Calculated properties

Q: What does ωB97M-V//r2SCAN+rVV10 with a CCSD(T) cluster correction give for the reaction SiHCl3(g) + H* → SiHCl2* + HCl(g) (exchange with a surface group; the molecule's Si atom gives one of its own H atoms to the leaving group, and takes the surface's) at a surface Sn atom next to Ge on H-covered Ge(001)-2×1 (2.56 nm² cell) (remark: not checked against measurements)?
A: The adsorption energy before reaction (negative if bound) is -0.39 eV, the reaction energy ΔE, separated reactants → separated products is 0.31 eV, the reaction energy from separated reactants to adsorbed products, before desorption is 0.18 eV and the energy needed to release the adsorbed product into the gas phase is 0.12 eV.

Task: estimate the rev-vdW-DF2//r2SCAN+rVV10 result for the reaction O-H* + TaCl5 → O-TaCl4* + HCl (first ligand exchange) on amorphous HfO2 surface bearing 6.7 OH groups per nm² (1.19 nm² cell) (remark: not checked against measurements; one patch of a glass that a learned potential made; other bonds change too).
Answer: adsorption energy before reaction (negative if bound) -1.97 eV